DFT results

| Formula | Symmetry | Method | Remark | net spin moment [μB/atom] |
|---|---|---|---|---|
| LiPtIn4 | I4/mcm | r2SCAN+rVV10 | - | 0.00 |
| yttrium indium oxide (Y₃In₅O₁₂) | Ia3̄d, No. 230 | HSE06 | - | 0.00 |
| LiTmSiO₄ | Pnma, No. 62 | HSE06 | 4f moments left out | 0.00 |
| scandium titanium phosphide (ScTiP) | P4/nmm, No. 129 | r2SCAN+rVV10 | the magnetic order is undecided | 0.14 |